1. triclinic Ag3TeS in P-1: DFT-r2SCAN shear modulus 9.1 GPa, Young's modulus 24.7 GPa, Poisson ratio 0.36, density 6.98 g/cm³, hydrostatic bulk modulus 23.8 GPa, universal anisotropy index 1.6
2. tavorite lithium cobalt fluorosulfate: DFT-HSE06 sizes of the largest moments within atomic spheres (Co) 2.63 μB
3. tetragonal Ir4PtGa5 in P4/mmm: DFT-r2SCAN mean Bader basin volume (Ir) 17.9 Å³, mean Bader basin volume (Pt) 18.8 Å³, mean Bader basin volume (Ga) 10.1 Å³
4. tetragonal Mg2FeNi5B2 in P4/mbm: DFT-r2SCAN energy of formation -0.25 eV per atom
5. monoclinic K2MgZrSe4 in P2/m: r²SCAN+rVV10 shifted to the HSE06 gap theoretical onset above band gap 0.05 eV, onset of direct absorption at 10 per μm 2.78 eV, direct absorption at 589 nm 1.7 per μm, efficiency of an ideal solar cell 0.5 μm thick by direct absorption 26.1 %
6. orthorhombic GdSI in Pmmn: r²SCAN+rVV10 sizes of spin moments (with spin-orbit coupling, Gd) 6.94 μB
7. monoclinic Na2CuMnO4 in P2/m: r²SCAN+U nearest neighbours (Cu–O) 1.86 Å, nearest neighbours (Mn–O) 1.91 Å, nearest neighbours (Na–O) 2.32 Å
8. monoclinic NiPtSb in P21/m: DFT-r2SCAN resistivity times mean free path along worst axis 16.6 ×10⁻¹⁶ Ω m²